Computed values

* V_O in a-In-Ga-O (In:Ga = 1:2), N = 180 atoms, sample 2, EF − E_CBM = 0, with respect to ½O2: DFT-r2SCAN (remark: a learned potential made the glass; not checked against measurements) site-minimum formation energy, charge 0 2.76 eV
* amorphous In-Ga-Zn oxide (In:Ga:Zn = 4:1:1), O atom (bonded to 2 In and 1 Ga; 3.95 Å from the defect) at an O vacancy holding one H (charge -1; as H on metal; the missing O was bonded to 4 In; nearest metals In at 1.8 Å, In at 2.0 Å, In at 2.6 Å, In at 2.8 Å and In at 3.4 Å): DFT-r2SCAN (remark: such values missed their lab check; a learned potential made the glass; it may ionize in a larger cell; metals trap two of the electrons, and in HSE06 such forms are almost never as stable as charge +1) oxygen-17 quadrupolar coupling C_Q -2.06 MHz, EFG asymmetry parameter η 0.74
* N dangling bond (backed by three Ga) with added F near the interface of Al2O3 on GaN(0001), interface 2 (Al2O3 on N-polar GaN(000-1)), 1.3 Å into the GaN: DFT-HSE06 (remark: one site in one model; shallow levels aren't counted; a lower structure may be missing; the passivant doesn't stay bonded at the defect; the defect moves or rebonds away from this site) equilibrium charge state with EF = E_VBM of GaN 0.00 e, stable charge state for the Fermi level at the GaN conduction band minimum -2 e
* (0001) surface of rhenium carrying 1.0 Cl per nm² on the terrace, etch step *ReCl4 + *Cl → ReCl5(g) (the Re is an adatom, and takes Cl from the terrace), surface area of 1.05 nm² per cell: RPBE//r²SCAN+rVV10 (remark: not checked against measurements; a structure isn't fully relaxed) reaction energy to the adsorbed product in its lowest form found 0.48 eV
* N_O in amorphous In-Ga-Zn-O (In:Ga:Zn = 2:3:1): DFT-HSE06 (remark: a learned potential made the glass; not checked against measurements, and a related check on crystals missed; a single hole may be bound too weakly) standard deviation over sites of the effective correlation energy U 0.62 eV
* silicon nitride wet-etch step in which water, aided by H3PO4, cleaves the Si–N bond of Si(OH)2-NH in the ring cluster model Si(OH)2NH(SiH2NH)2 in aqueous solution, with 3 extra explicit water molecules and 1 M etchant, via an associative route: PBE0-D3(BJ)/SMD//B3LYP-D4 (remark: this method missed its lab check; ωB97M-V's Si-N barriers are far below those from measured etch rates) overall free-energy barrier ΔG‡ (25 °C, largest climb from the reactants or any earlier minimum) 41.7 kJ/mol, log10 k (Eyring, per bond, k in s⁻¹, 25 °C, 1 M etchant) 5.5
* amorphous SiO2 with 4.1 OH per 100 Å² of surface, imidazole adsorbed, 1.45 nm² supercell, gas pressure 10 Pa: transition-state theory on HSE06-D3(BJ)//r²SCAN+rVV10 (remark: not checked against measurements; one patch of a glass that a learned potential made; the slab has a lower form) log10(θ) at adsorption-desorption equilibrium for the intact molecule, 250 °C, reactions ignored -0.4
* N(CH3)2* dissociation to CH3NCH2* + H* at the (0001) surface of ruthenium: RPBE//rev-vdW-DF2 (remark: not checked against measurements) energy change of the surface reaction, each species adsorbed on its own -0.29 eV
* amorphous InGaZnO4 of low density (4.75 g/cm³), O atom (bonded to 2 In and 2 Zn at 2.00 to 2.23 Å), defect-free, quenched sample 6: r²SCAN with semicore states (remark: such values missed their lab check; a learned potential made the glass) oxygen-17 quadrupolar coupling C_Q -2.52 MHz
* beta-Si3N4 (P63/m), Ir on Si's site, net spin 0 μB at charge -3 and 1 μB at charge -4: DFT-r2SCAN (remark: an unsure charge correction; such values missed their lab check) energy released on relaxing charge state -3 from the equilibrium geometry of charge state -4 to its own 1.01 eV, Huang–Rhys factor S for relaxation in charge state -3 from the geometry of charge state -4 34, effective phonon energy at charge -3, -3/-4 configuration coordinate 25 meV, energy released on relaxing charge state -4 from the equilibrium geometry of charge state -3 to its own 1.13 eV, Huang–Rhys factor S for relaxation in charge state -4 from the geometry of charge state -3 34, effective phonon energy at charge -4, -3/-4 configuration coordinate 28 meV
* MgO (Fm-3m), Cu on Mg's site, in its lowest form at each charge: DFT-HSE06 (remark: not checked against measurements) isotropic elastic dipole in charge state -1 with the Fermi level at the VBM (positive for lattice expansion) 4.9 eV
* reaction Ir(CH2CHCH)* → Ir* + CH2CHCH* on Al/Ir-terminated IrAl(110): r²SCAN+rVV10//rev-vdW-DF2 (remark: the same calculation in rev-vdW-DF2 missed its lab check) activation energy from the adsorbed reactant 1.31 eV